Crystal	Case	Method	Remark	Thermochemical threshold at 0 K [eV]
the gas-phase dissociative ionization e⁻ + B(allyl)Cl2 → BCl2 + allyl⁺ + 2 e⁻	-	PBE0-D3(BJ)//ωB97X-D3(BJ)	not checked against measurements	11.83
O$_{2}$CH⁻ + Mo(O$_{2}$CH)$_{2}$ fragmentation channel in DEA to gaseous Mo(O$_{2}$CH)$_{3}$	-	ωB97M-V//ωB97X-D3(BJ)	not checked against measurements	0.73
gas-phase dissociative electron attachment e⁻ + BH(OMe)2 → B(OMe)2 + H⁻	-	ωB97M-V//ωB97X-D3(BJ)	not checked against measurements	3.85
gas-phase dissociative electron attachment e⁻ + Si(vinyl)Cl2 → Si(vinyl)Cl⁻ + Cl	-	B2GP-PLYP-D3(BJ)//ωB97X-D3(BJ)	not checked against measurements	2.17
the gas-phase ion-pair formation e⁻ + BFCl → BCl⁺ + F⁻ + e⁻	-	r2SCAN-D4//ωB97X-D3(BJ)	not checked against measurements	12.03
gas-phase dissociative ionization e⁻ + InMe2(OH) → InMe2⁺ + OH + 2 e⁻	-	r2SCAN-D4//ωB97X-D3(BJ)	not checked against measurements	9.75
gas-phase dissociative electron attachment e⁻ + tBuCl → tBu + Cl⁻	parent molecule: tert-butyl chloride	B2GP-PLYP-D3(BJ)//ωB97X-D3(BJ)	not checked against measurements	0.00
dissociative ionization of gas-phase TeBr(NH$_{2}$) by electron impact to give Te(NH$_{2}$)⁺ + Br + 2e⁻	-	B2GP-PLYP-D3(BJ)//ωB97X-D3(BJ)	not checked against measurements; a ground state's spin is unsure	10.33